Crystal	Symmetry	Case	Method	Remark	Result
reaction 1/2 Al(C2H5)3(g) + 1/2 [Cu(Me-amd)]2(g) → Cu(s) + 1/2 Al(Me-amd)(C2H5)2(g) + 1/2 HMe-amd(g) + 1/2 C2H4(g)	-	HMe-amd: N,N'-dimethylacetamidine, Me-amd: N,N'-dimethylacetamidinate	r2SCAN+rVV10//rev-vdW-DF2	this method missed its lab check, putting depositions too far uphill	electronic energy of reaction -1.08 eV; Gibbs free energy change at 200 °C for gaseous reactants and products each at 1 bar -1.50 eV; Gibbs free energy change at 300 °C for gaseous reactants and products each at 1 bar -1.59 eV; Gibbs free energy change at 400 °C for gaseous reactants and products each at 1 bar -1.67 eV
N₂H₄ adsorbate on Ru(0001) predosed with 1.3 dmpd per square nanometre	-	1.59 nm² cell, dmpd: 2,4-dimethylpentadienyl	r2SCAN+rVV10//rev-vdW-DF2	the same calculation in rev-vdW-DF2 missed its lab check on clean surfaces	adsorption energy, with more negative values meaning stronger binding -1.56 eV
monoclinic YAl₃N₄	Cm	aluminum-site platinum (PtAl), ordered alloy, Wyckoff position 2a, coordinated by 4 N at an average distance of 1.95 Å	hybrid DFT (HSE06)	-	zero-phonon transition energy for electron capture by the q = 0 defect 1.91 eV; relaxation energy E_rel (electron capture, initial charge 0) 0.93 eV; mean phonon energy of the q → q − 1 electron-capture transition with q = 0 51 meV; classical nonradiative multiphonon (NMP) barrier for electron capture in charge state 0 0.26 eV; peak photon energy emitted if electron capture by the 0 charge state is radiative 0.98 eV; emission linewidth at 300 K for electron capture by the 0 charge state 0.59 eV
zinc oxide	-	zinc-site silver neighboring zinc-site aluminum (AgZn–AlZn), lowest-energy configuration for each charge state	hybrid DFT (HSE06)	not checked against measurements	(+/0) charge transition level above the VBM 0.77 eV; d(ET − EV)/dp, +1/0 level -1 meV/GPa; pressure derivative of the (+1/0) level depth below the conduction-band minimum 17 meV/GPa
cubic Sc2O3	Ia-3	interstitial N	DD-RSH-CAM	a lower state may be missing; the guest may have taken a host atom's site; the host's gap may be too wide; this method missed its lab check	(-/3-) charge transition level above the VBM 4.47 eV; (-/3-) charge transition level below the CBM 2.81 eV
Si₀.₅Ge₀.₅(100)(2×1) with two H per dimer (one on each atom)	-	etch step (*Ge)(*Si)(*SiH)GeH + H(g) → (*Si)(*SiH)GeH2 + *Ge• (H• breaking the Ge-Ge back bond), at a site with one Ge that starts bonded to H at 1.54, Si at 2.40, Si at 2.46 and Ge at 2.44 Å, whose 2.44 Å bond breaks, 1.22 nm² cell	r2SCAN+rVV10	its k-points omit Γ, so the gap may be too wide; one random arrangement of the alloy	theoretical Eg of the thin slab before reaction, surface states included 1.68 eV; theoretical Eg of the thin slab with adsorbed products, surface states included 0.73 eV
the reaction SiH2I2* → SiH2I* + I* on Co/Si-terminated CoSi(100) precovered with 3.2 Me-amd per nm²	-	1.56 nm² cell, Me-amd: N,N'-dimethylacetamidinate	RPBE//rev-vdW-DF2	it may split as it lands; the layer has a lower arrangement that the search missed; the saddle has no imaginary mode on a rigid slab; the saddle is mainly another motion than the bond's breaking; the reactant is unbound in this method, so this means little	intrinsic activation energy of the surface step, from the adsorbed reactant 1.52 eV
gas-phase protolysis Ni(CH2CHCH2)Cp + CH3C(O)OH → Ni(CH3C(O)O)Cp + CH3CHCH2	-	-	ωB97M-V//ωB97X-D3(BJ)	this method missed its lab check on transition metals' reaction enthalpies	enthalpy change from reactants to products at 298 K -54.6 kJ/mol; reaction Gibbs energy ΔrG at 100 °C and 1 bar -68.5 kJ/mol; reaction Gibbs energy ΔrG at 200 °C and 1 bar -71.6 kJ/mol; reaction Gibbs energy ΔrG at 300 °C and 1 bar -74.4 kJ/mol; reaction Gibbs energy ΔrG at 400 °C and 1 bar -77.2 kJ/mol
reaction Al(CH3CH(CH2)CH3)(Me-amd)* → Al(CH3CH(CH2)CH3)* + Me-amd* on Al/Cu-terminated η2-CuAl(001) (axes b < c < a)	-	Me-amd: N,N'-dimethylacetamidinate	r2SCAN+rVV10//rev-vdW-DF2	this method puts whole depositions too far uphill	ΔEr (each adsorbed species calculated separately) 0.63 eV
amorphous In-Ga-Zn oxide (In:Ga:Zn = 2:1:3)	-	O atom (bonded to 4 Zn; 3.65 Å from the defect) at an O vacancy (charge +2; the missing O was bonded to 2 Ga and 2 Zn; nearest metals Ga at 2.1 Å, Zn at 2.2 Å, Zn at 2.4 Å, Ga at 2.4 Å and Zn at 3.2 Å)	LAK on r2SCAN geometries	such values missed their lab check; a learned potential made the glass	¹⁷O quadrupole coupling constant (C_Q) 3.58 MHz
bixbyite In2O3	Ia-3	Ga on In's site next to N on O's site, charge 0, spin 1/2, on the In site with 6 O at a mean 2.19 Å, about C1 symmetry, nucleus: In with 6 O at 2.13 to 2.23 Å, 4.19 Å from the atom with the most spin	PBEsol on HSE06 geometries	-	spin-up minus spin-down electron count in the atom's Voronoi cell 0.001 electrons
dimerized Ge(100)-(2×1) with one terminal Ge-H bond per dimer atom	-	etch step (*Ge)2(*GeH)Ge(OCH3) + HF(g) → (*Ge)2GeF(OCH3) + *GeH2 (HF breaking the Ge-Ge dimer bond), simulation box with 1.28 nm² in-plane area	r2SCAN+rVV10	-	Ge-F distance at the transition state (a bond that the reaction forms) 2.38 Å; Ge-H distance at the transition state (a bond that the reaction forms) 2.04 Å; fluorine–hydrogen separation in the transition state for the bond that breaks 1.00 Å; TS bond distance of the Ge–Ge bond cleaved in the reaction 3.43 Å